{"compound": "Ta₂C(0001) on top of SrF₂(111)", "method": "r²SCAN+rVV10", "shortest distance across [Å]": 2.01, "interface dipole [eV]": 1.87}
{"compound": "I4/mcm Ni2B(101) on Cc BiScO3(010)", "method": "r²SCAN+rVV10", "shortest distance across [Å]": 1.36, "interface dipole [eV]": 0.96}
{"compound": "ZrSiS(001) on top of Si(100)", "method": "r²SCAN+rVV10", "shortest distance across [Å]": 2.28, "interface dipole [eV]": -0.04}
{"compound": "Hf₅Si₃(0001) on top of AgBr(111)", "method": "r²SCAN+rVV10", "shortest distance across [Å]": 2.57, "interface dipole [eV]": -1.99}
{"compound": "Ti₃AlC(100) on top of BaWO₄(001)", "method": "r²SCAN+rVV10", "shortest distance across [Å]": 1.87, "interface dipole [eV]": 1.77}
{"compound": "Cu₃Au(110) on top of GdAlO₃(001)", "method": "r²SCAN+rVV10", "shortest distance across [Å]": 1.88, "interface dipole [eV]": 0.18}
{"compound": "YbIn(100) on top of SrWO₄(001)", "method": "r²SCAN+rVV10", "shortest distance across [Å]": 2.25, "interface dipole [eV]": 0.15}
{"compound": "cubic C(110) on top of HfS₂(0001)", "method": "r²SCAN+rVV10", "shortest distance across [Å]": 1.87}
{"compound": "P63/mmc Zr(10-11) on P63/mmc InGaO3(10-10)", "method": "r²SCAN+rVV10", "shortest distance across [Å]": 2.02, "interface dipole [eV]": -0.41}
{"compound": "P63/mmc Zr(0001) on Aem2 Bi2TeO5(100)", "method": "r²SCAN+rVV10", "shortest distance across [Å]": 1.86, "interface dipole [eV]": 0.33}
{"compound": "NdSb(100) on top of RbO(001)", "method": "r²SCAN+rVV10", "shortest distance across [Å]": 3.77, "interface dipole [eV]": 2.64}
{"compound": "HoS(100) on top of CuBS₂(110)", "method": "r²SCAN+rVV10", "shortest distance across [Å]": 2.59, "interface dipole [eV]": -2.06}
{"compound": "TiB(101) on top of AlGaN₂(010) [wurtzite (10-10)]", "method": "r²SCAN+rVV10", "shortest distance across [Å]": 2.09, "interface dipole [eV]": 0.08}
{"compound": "MgAu(100) on top of Te₂SO₇(010)", "method": "r²SCAN+rVV10", "shortest distance across [Å]": 1.99, "interface dipole [eV]": -3.11}
{"compound": "IrO₂(110) on top of K₂PtCl₆(100)", "method": "r²SCAN+rVV10", "shortest distance across [Å]": 2.30, "interface dipole [eV]": 1.80}
{"compound": "CuAl₂(110) on top of Pb₂ZrTiO₆(110) [perovskite (100)]", "method": "r²SCAN+rVV10", "shortest distance across [Å]": 1.83, "interface dipole [eV]": 1.34}